Calculations on BaAgZn2Ga [Imm2, orthorhombic] (under 1 GPa) with HSEsol+SOC yield a calculated energy gap of 0.00 eV.
Calculations on Ti4ZnCoN2 [Amm2, orthorhombic] with HISS yield a calculated energy gap of 0.00 eV.